r2SCAN+rVV10 run on clean TiN (100) facet, reaction MoO2Cl2 → MoO2Cl* + Cl* at a full inhibitor layer of hexafluoroacetylacetone (enol) (bound by Hhfac → C5HO2F6* + ½ H2; 2.8 per nm²), less one molecule per cell,, surface cell area 1.78 nm² finished: Bader charge of the reacting Ti atom at the transition state = 1.79 e, Bader charge of the reacting Mo atom at the transition state = 1.75 e